DFT results

Crystal; Case; Method; Remark; Isotropic hf interaction constant a of ⁶⁹Ga [MHz]; Axial hyperfine coupling constant b of ⁶⁹Ga (with A∥ = a + 2b) [MHz]
wurtzite gallium nitride; complex of a lithium interstitial and a lithium atom occupying a gallium lattice site, charge 0, spin 1/2, about Cs symmetry, nucleus: Ga with 4 N at 1.91 to 1.97 Å and 1 Li at 2.62 Å, 1.97 Å from the atom with the most spin, mean of 2 alike; PBEsol on HSE06 geometries; the isotropic part lacks core polarization; -57.2; 2.05